Calculated properties

1. monoclinic ZrO2 in P21/c, Sr on Zr's site next to Ta on Zr's site, charge 0, spin 1/2, about C1 symmetry, nucleus: Zr with 7 O at 2.03 to 2.47 Å, 2.04 Å from the atom with the most spin: r²SCAN on HSE06 geometries (remark: this charge is never the stable one) quadrupole coupling eQVzz/h of ⁹¹Zr 30.0 MHz, net spin on the atom (in its Voronoi cell) -0.016 electrons
2. HfZrO4 (HZO) in Pc, pair made of carbon at the oxygen position and strontium at the hafnium position, polar orthorhombic phase, Hf and Zr in alternate (001) planes, charge -1, spin 1/2, on the O site with 2 Hf and 1 Zr at a mean 2.11 Å, about C1 symmetry, nucleus: Zr with 7 O at 2.05 to 2.30 Å, 3.55 Å from the atom with the most spin: PBEsol on HSE06 geometries quadrupole coupling eQVzz/h of ⁹¹Zr -28.9 MHz, net spin on the atom (in its Voronoi cell) 0.010 electrons